{"compound": "AgAlSiS₄", "space_group": "I4̄", "system": "+0.5% biaxial strain in the (001) plane", "method": "DFT (PBEsol)", "remark": "without LO-TO splitting", "highest Γ-point phonon frequency [cm^-1]": 518}
{"compound": "Bi₄As₂Se₃", "space_group": "P3̄m1", "method": "HSE06+D3", "remark": "without LO-TO splitting", "highest Γ-point phonon frequency [cm^-1]": 185}
{"compound": "Be₃ZnS₂Se₂", "space_group": "R3m", "system": "-3% biaxial strain in the (0001) plane", "method": "DFT (PBEsol)", "remark": "without LO-TO splitting", "highest Γ-point phonon frequency [cm^-1]": 629}
{"compound": "Sn₂PbSi₅", "space_group": "P4̄2m", "method": "PET-MAD-S 1.6 (machine-learned potential)", "remark": "without LO-TO splitting", "highest Γ-point phonon frequency [cm^-1]": 423}
{"compound": "Sb4S3SeTe2", "space_group": "R3m", "system": "+1.8% shear strain between [11-20] and [1-100]", "method": "rVV10", "remark": "without LO-TO splitting", "highest Γ-point phonon frequency [cm^-1]": 236}
{"compound": "FePtRhGe", "space_group": "F-43m", "method": "HISS", "remark": "doubtful: the run may have ended in a false, metastable or unconverged electronic or spin state; without LO-TO splitting", "highest Γ-point phonon frequency [cm^-1]": 227}
{"compound": "Mg₂Sc₆N", "space_group": "Fm3̄m", "method": "DFT (PBEsol)", "remark": "without LO-TO splitting", "highest Γ-point phonon frequency [cm^-1]": 415}
{"compound": "AlSCl", "space_group": "P3m1", "system": "+1.5% uniaxial strain along [1-100], other dimensions held", "method": "PET-OMAD-S+D3(BJ) (machine-learned potential)", "remark": "without LO-TO splitting", "highest Γ-point phonon frequency [cm^-1]": 568}
{"compound": "Ta2V3Cr", "space_group": "R-3m", "method": "r2SCAN meta-GGA", "remark": "without LO-TO splitting", "highest Γ-point phonon frequency [cm^-1]": 395}
{"compound": "Pb3SeO4I2", "space_group": "Amm2", "method": "SevenNet-0 (machine-learned potential)", "remark": "without LO-TO splitting", "highest Γ-point phonon frequency [cm^-1]": 584}
{"compound": "SnH₄", "space_group": "C2/c", "method": "PET-OMat-S+D3(BJ) (machine-learned potential)", "remark": "without LO-TO splitting", "highest Γ-point phonon frequency [cm^-1]": 1868}
{"compound": "NiAs-type MgTe", "space_group": "P63/mmc", "system": "+1.5% biaxial strain in the (0001) plane, other dimensions held", "method": "r2SCAN+D3(BJ)-ATM", "remark": "without LO-TO splitting", "highest Γ-point phonon frequency [cm^-1]": 306}